Relaxed structures from a DFT study of an O vacancy near the interface of SiO2 on Si(001) (model 3)

They can include metastable forms and reference structures, such as a clean host or a free molecule. Learned potentials proposed many of the starting structures, and made any amorphous part.

A reaction's end (H9NO68Si133), relaxed in HSE06:
211
Lattice="10.8886 0 0 0 10.8886 0 0.5359 0.1607 30.0152" pbc="T T T"
O 2.832 8.208 0.156
O 8.317 2.73 0.269
Si 4.424 4.121 0.624
Si 1.68 7.114 0.604
Si 3.952 9.328 0.626
Si 1.313 1.309 0.718
Si 9.169 9.132 0.74
Si 7.257 1.582 0.794
Si 7.477 7.404 0.777
Si 9.422 3.799 0.865
Si 2.843 5.427 1.842
Si 5.594 8.227 1.943
Si 2.845 0.047 1.969
Si 8.322 5.545 1.993
Si 0.108 8.222 1.963
Si 5.68 2.788 2.065
Si 8.315 10.862 2.102
Si 0.051 2.629 2.173
Si 4.233 1.401 3.33
Si 1.5 4.103 3.308
Si 4.235 6.782 3.258
Si 1.467 9.584 3.341
Si 6.981 4.187 3.408
Si 9.727 6.815 3.377
Si 6.852 9.584 3.406
Si 9.64 1.286 3.522
Si 2.861 8.171 4.625
Si 2.858 2.756 4.683
Si 0.175 5.45 4.724
Si 5.559 5.491 4.724
Si 8.287 8.187 4.683
Si 5.54 0.059 4.758
Si 8.297 2.758 4.753
Si 0.154 10.863 4.809
Si 1.507 1.395 6.081
Si 6.918 1.414 6.098
Si 4.207 4.114 6.062
Si 9.687 4.098 6.086
Si 1.527 6.833 6.051
Si 6.935 6.845 6.074
Si 4.179 9.537 6.051
Si 9.633 9.516 6.097
Si 0.14 2.736 7.449
Si 5.558 2.768 7.434
Si 2.864 5.476 7.429
Si 8.301 5.462 7.413
Si 0.131 8.162 7.413
Si 5.561 8.206 7.423
Si 2.841 10.903 7.426
Si 8.287 10.919 7.432
Si 4.198 1.396 8.764
Si 9.646 1.381 8.806
Si 1.508 4.103 8.784
Si 6.934 4.115 8.784
Si 4.217 6.838 8.801
Si 9.669 6.808 8.771
Si 1.466 9.541 8.774
Si 6.91 9.575 8.787
Si 5.544 0.068 10.131
Si 2.867 2.748 10.146
Si 11.03 5.449 10.125
Si 2.831 8.2 10.143
Si 8.284 8.176 10.089
Si 11.007 10.891 10.146
Si 8.272 2.749 10.156
Si 5.588 5.473 10.15
Si 1.505 1.368 11.478
Si 6.869 1.422 11.528
Si 4.239 4.107 11.516
Si 9.661 4.112 11.482
Si 1.498 6.792 11.495
Si 6.957 6.839 11.495
Si 9.614 9.516 11.467
Si 4.179 9.607 11.476
Si 11.019 2.721 12.789
Si 10.952 8.11 12.801
Si 5.565 8.245 12.766
Si 8.204 10.86 12.787
Si 2.9 5.469 12.871
Si 8.32 5.471 12.86
Si 2.841 10.938 12.899
Si 5.554 2.797 12.969
Si 9.584 1.343 14.04
Si 1.491 4.07 14.148
Si 1.422 9.463 14.095
Si 4.277 6.93 14.171
Si 6.855 9.546 14.221
Si 4.17 1.421 14.334
Si 6.977 4.198 14.297
Si 9.644 6.81 14.286
Si 10.864 10.776 15.347
Si 8.351 2.704 15.496
Si 11.085 5.41 15.534
Si 2.801 8.191 15.482
Si 2.966 2.989 15.639
Si 5.783 5.796 15.586
Si 8.233 8.21 15.593
Si 5.552 10.927 15.644
O 1.034 0.865 16.126
H 5.476 3.275 16.456
Si 10.097 3.666 16.726
Si 4.364 4.443 16.678
Si 1.848 6.506 16.815
Si 9.375 9.771 16.847
Si 7.233 1.179 16.881
Si 3.994 9.632 16.862
Si 0.813 2.04 17.212
O 2.329 2.633 17.181
O 3.083 5.55 17.246
Si 6.907 7.142 17.22
O 8.325 10.928 17.39
H 3.095 10.55 17.616
H 9.692 4.049 18.092
O 1.103 7.147 18.132
O 10.023 8.979 18.14
O 6.71 1.985 18.229
Si 5.36 8.516 18.352
N 4.787 4.172 18.49
O 0.347 1.319 18.583
Si 6.348 3.366 18.95
H 4.009 3.625 18.87
O 7.512 4.476 18.877
O 9.57 6.437 18.886
Si 10.652 7.66 18.856
H 4.695 5.076 18.959
Si 8.001 6.04 19.093
O 5.966 9.774 19.243
O 4.77 7.461 19.497
Si 10.961 1.21 20.156
O 11.07 8.098 20.358
O 9.372 1.138 20.514
O 5.97 2.999 20.463
O 7.781 6.284 20.703
Si 5.684 10.321 20.74
O 0.74 10.719 20.692
O 0.727 2.515 20.827
O 4.71 0.716 20.851
O 3.37 2.921 20.981
Si 4.581 7.598 21.11
Si 4.81 2.259 21.311
Si 10.982 9.378 21.333
O 7.089 10.79 21.358
O 1.64 4.835 21.533
O 3.066 7.154 21.454
O 4.939 9.12 21.54
Si 8.64 0.189 21.618
Si 1.912 3.23 21.644
O 9.413 9.662 21.631
O 5.567 6.615 21.913
Si 7.068 6.084 22.152
Si 2.391 6.002 22.371
O 7.034 4.533 22.637
O 0.851 9.093 22.721
O 5.276 2.483 22.833
O 8.781 0.915 23.046
O 1.994 2.641 23.141
O 3.578 5.24 23.142
O 7.749 6.951 23.339
O 1.404 6.657 23.457
Si 6.272 3.49 23.63
H 1.264 2.668 23.759
Si 0.712 8.036 23.931
O 10.062 7.725 24.218
O 7.308 2.567 24.449
Si 8.163 1.199 24.502
O 5.414 4.341 24.695
Si 4.01 5.132 24.682
Si 8.622 7.217 24.68
O 7.255 10.819 24.957
O 4.195 6.617 25.275
O 1.382 8.631 25.253
O 2.826 4.345 25.423
O 9.427 1.444 25.478
O 8.763 5.821 25.502
O 8.004 8.373 25.64
O 5.497 8.866 25.771
H 2.865 10.588 25.846
Si 6.95 9.568 25.949
O 0.822 2.727 26.075
Si 4.606 7.671 26.424
Si 2.177 9.425 26.417
Si 10.235 2.253 26.612
Si 2.091 3.588 26.621
O 9.418 3.616 26.952
Si 9.013 5.192 26.975
O 3.276 8.375 27.022
O 3.161 2.605 27.322
O 5.34 4.14 27.424
O 7.001 10.191 27.45
O 5.436 6.824 27.539
O 1.127 9.942 27.537
O 5.411 1.437 27.745
O 1.626 4.713 27.668
O 10.225 6.032 27.672
O 10.446 1.211 27.835
O 7.645 5.356 27.81
Si 4.607 2.812 28.012
Si 6.064 5.436 28.099
Si 6.19 0.229 28.506
Si 0.588 5.53 28.581
Si 11.08 10.779 28.557
O 9.957 9.786 29.183
O 1.402 6.73 29.29
O 5.132 10.184 29.3
H 7.73 7.305 29.363
O 7.226 0.937 29.509
O 4.441 3.119 29.592
O 10.873 4.505 29.654
O 5.808 5.348 29.702
O 1.026 0.361 29.848
H 2.389 2.432 29.772
